Calculated properties

cubic Mg$_{3}$CdTe$_{4}$ in P$\bar{4}$3m, cubic, Ba$_{\mathrm{Mg}}$, ordered phase of the alloy by HSE06 (remark: this charge state isn't settled) => minimum Ba–Te interatomic distance in charge state 0 3.26 Å, off-center displacement of Ba (charge state 0) 0.07 Å